Calculated properties

According to r2SCAN meta-GGA, NbVW4 (P4/mmm) has an ε_1 at 633 nm of -1.2 and an imaginary relative permittivity (2nk) at 633 nm of 24. According to r2SCAN meta-GGA, LaPt2Al4 (Pnma) has a La 5d orbital occupancy per atom of 2.2, a lanthanum 5d band centre (filled states only, Fermi level at zero) of -2.25 eV, a La 4f orbital occupancy per atom of 0.2, a lanthanum 4f band centre (filled states only, Fermi level at zero) of -1.69 eV, a Pt 5d orbital occupancy per atom of 9.0 and a platinum 5d band centre (filled states only, Fermi level at zero) of -4.16 eV. At the r2SCAN meta-GGA level, Tm4Si2O7S3 (I41/amd) shows a hole eff. mass (ab plane) of 1.5 m_e and a m_h* (∥ c) of 1.4 m_e. At the r2SCAN meta-GGA level, YZr2F11 (Ibam) shows an Y 4d orbital occupancy per atom of 0.9, a barycentre of the filled part of the Y 4d band referenced to the valence band edge E_v of -2.39 eV, a Zr 4d orbital occupancy per atom of 1.4, a barycentre of the filled part of the Zr 4d band referenced to the valence band edge E_v of -2.93 eV, a F 2p orbital occupancy per atom of 5.6 and a barycentre of the filled part of the F 2p band referenced to the valence band edge E_v of -1.58 eV. At the r2SCAN meta-GGA level, SrRh4In2Ge4 (I-42m) shows a C_abs/V of a small sphere in water (400–700 nm) of 9.7 μm²/μm³ and a C_abs/V of a small sphere in water (700–1350 nm) of 2.5 μm²/μm³. At the r2SCAN+rVV10 level, ScInTe3 (Cmc21) shows a Sc 3d orbital occupancy per atom of 1.6, a barycentre of the filled part of the Sc 3d band referenced to the valence band edge E_v of -2.27 eV, an In 5s orbital occupancy per atom of 1.1, a barycentre of the filled part of the In 5s band referenced to the valence band edge E_v of -6.21 eV, an In 5p orbital occupancy per atom of 1.8 and a Te 5s orbital occupancy per atom of 1.8. At the HSE06 hybrid DFT level, C17H10N4O5 (C2/c) shows a calculated min. direct gap of 2.88 eV and a calculated SOC-corrected band gap of 2.86 eV. At the r2SCAN meta-GGA level, FeCoSi2 (Cm) shows a Fe 3d orbital occupancy per atom of 7.2, an iron 3d band centre (filled states only, Fermi level at zero) of -2.04 eV, a Co 3d orbital occupancy per atom of 8.0, a cobalt 3d band centre (filled states only, Fermi level at zero) of -2.38 eV, a Si 3p orbital occupancy per atom of 2.8 and a silicon 3p band centre (filled states only, Fermi level at zero) of -5.40 eV.